ensemble Monte Carlo (on r2SCAN's valleys corrected by HSE06) run on GaAlN₂ (space group P3m1) finished: fall of the electrons' velocity between the field of its maximum and twice that field = 32 %, maximum drift velocity of electrons = 2.83 10⁷ cm/s, field at which electrons reach 90% of their maximum velocity = 200 kV/cm, electron mobility along the field by Monte Carlo = 1400 cm²/(V s), field at the electrons' peak velocity = 290 kV/cm, mean energy of electrons at 100 kV/cm = 0.085 eV
r²SCAN run on LiGe₃SbTe₅ (space group Cm), temperature: 300 finished: lattice thermal conductivity along c at 300 K by the Boltzmann equation in r2SCAN = 0.74 W/(m K)
r2SCAN+rVV10 run on Ba₃Ge₂N₂ (111̄) (space group P2₁/m) finished: work function = 1.9 eV
r²SCAN run on HfZrMo₄ (space group F4̄3m) finished: phonon-limited resistivity at 300 K along the best direction in r2SCAN = 12.62 μΩ cm
HSE run on rhombohedral perovskite praseodymium orthoaluminate (remark: 4f levels left out) finished: theoretical band gap = 5.4 eV
r2SCAN+rVV10, from the optical spectrum run on Hf₃ZrN (space group Cm) finished: plasma energy of the free electrons = 1.44 eV
Meep, on PBEsol run on CsCl-type MgRh (space group Pm3̄m), gap: HSE06, wavelength: 193, period: 100, width: 30, height: 150 finished: wire-grid extinction ratio at 193 nm = 6.7 dB, wire-grid transmittance at 193 nm = 20 %
r2SCAN+rVV10 run on LaZnSn (112̄8) (space group P6₃/mmc) finished: surface energy = 1.2 J/m²
r²SCAN run on LiAlTe2 (space group I-42d) finished: formation energy = -0.9 eV per atom
r²SCAN run on Li₄ZnGa (space group Cmcm) finished: magnetic moment = 0.0 μB per atom
r2SCAN, from the elastic constants run on InSbO4 (space group P21/c) finished: longitudinal sound speed of a polycrystal = 6.76 km/s, shear sound speed of a polycrystal = 3.65 km/s, Debye temperature from the elastic constants = 513 K
r2SCAN+rVV10, from the Fermi surface run on ScIn₂Se₄ (space group R3̄m) finished: mean plasma frequency = 2.35 eV
r²SCAN run on La₂Mn₂O₃Se₂ (105) (space group I4/mmm) finished: ionization energy = 3.4 eV
r2SCAN, quasi-harmonic to first order run on CaFe2O4-type BaGd₂O₄ finished: mean linear thermal expansion at 300 K by r2SCAN = 10.1 10⁻⁶/K, mean linear thermal expansion from 300 to 1000 K by r2SCAN = 11.01 10⁻⁶/K, mean Grüneisen parameter at 300 K by r2SCAN = 1.55, thermal pressure coefficient at 300 K by r2SCAN = 3.45 MPa/K
r²SCAN run on NbCo₂B (space group Pnma) (remark: only rough, in a semimetal) finished: ratio of the second-greatest to the greatest of the three principal plasma energies = 0.82
r²SCAN run on Sr₂ErBiO₆ (space group P2₁/c) (remark: 4f moments left out) finished: magnetic moment = 0.0 μB per atom
r²SCAN run on La2Zr3Si4 (space group P21/c), (100) surface finished: work function = 3.9 eV
r2SCAN+rVV10 run on PdAu₃ (213) (space group I4/mmm) finished: surface energy = 1.6 J/m²
r²SCAN run on Sc₄MgZn₅ (111) (space group P4/mmm) finished: work function = 3.8 eV
r²SCAN run on MgZnSiTe₄ (space group I4̄) finished: formation energy = -0.5 eV per atom
r2SCAN+rVV10 run on GaAl₂P₃ (010) (space group Cc) finished: surface energy = 1.1 J/m²
Boltzmann transport with scattering in proportion to the density of states (r2SCAN's bands fitted to HSE06's, with spin-orbit coupling) run on LaCuOTe (lanthanum copper oxytelluride) (space group P4/nmm), temperature: 600, bands: hse06, doping: 19 finished: Seebeck coefficient with 10¹⁹ electrons per cm³ at 600 K, with scattering in proportion to the density of states = -259 μV/K, Seebeck coefficient with 10¹⁹ holes per cm³ at 600 K, with scattering in proportion to the density of states = 260 μV/K
r²SCAN run on CaAg₂Al (space group Pnma) finished: root-mean-square Fermi velocity = 5.26 10⁵ m/s, plasma frequency along a = 2.23 eV, plasma frequency along b = 4.21 eV, plasma frequency along c = 3.22 eV
r2SCAN+rVV10 run on In2Si2O7 (space group C2/m) finished: shear modulus = 69 GPa, Young's modulus = 183 GPa
r²SCAN run on Mg3Ir2In2 (space group R-3m) finished: magnetic moment = 0.0 μB per atom
HSE run on Sr₂CoO₃ (space group Immm) finished: theoretical band gap = 2.3 eV
linear response in r2SCAN run on Ga₃S₄ (space group Fd3̄m) finished: electron-phonon coupling λ = 0.53
HSE06, on the structure from r2SCAN+U, of the electrons alone, at long wavelengths run on tetragonal PbVO₃ finished: birefringence = 0.028, refractive index = 2.270
r2SCAN+U run on ZnCoF6 (space group R-3) finished: volume = 11 Å³ per atom
Boltzmann equation in the hybrid HSE06 run on Sc6TeO12 (space group R-3) finished: share of the lattice thermal conductivity that is tunnelling between modes at 300 K by the Boltzmann equation in HSE06 = 9.22 %, ratio of the best direction's lattice thermal conductivity to the worst's at 300 K by the Boltzmann equation in HSE06 = 1.36, lattice thermal conductivity in HSE06 at 300 K in the worst direction = 7.10 W/(m K), mean width of the phonons, as a share of their frequency, at 300 K by the Boltzmann equation in HSE06 = 1.86 %, mean lattice thermal conductivity at 300 K by the Boltzmann equation in HSE06 = 7.92 W/(m K)
r2SCAN+rVV10 run on Pd₂In₃ (101̄0) (space group P3̄m1) finished: surface energy = 1.3 J/m²
r²SCAN run on Sr₇Pd₅ (space group C2/m) finished: density = 4.93 g/cm³, energy above competing phases = 81 meV/atom, cohesive energy = 3.22 eV/atom, states at Fermi level = 0.45 per eV per atom